Computed values

At the r2SCAN+rVV10 level, a cubic-derived (Fm-3m) HfO2 (111) film with 5 layers of metal ions and vacuum on both sides (NH groups replacing surface oxygen one for one, 2 per 44 Å² on each face) (remark: not checked against measurements; the film left that phase as it relaxed, and what it became depends on the search) shows a mean d(M–NH) for surface NH bonded to 3 cations of 2.31 Å, an average net charge from Bader analysis of surface NH attached to 3 metal centers of -1.24 e, an average bond length of 3-fold coordinated surface O of 2.17 Å, an average net atomic charge (Bader) of surface oxygen with 3 cation neighbors of -1.35 e, an average bond length of 4-fold coordinated surface O of 2.19 Å and an average net atomic charge (Bader) of surface oxygen with 4 cation neighbors of -1.34 e.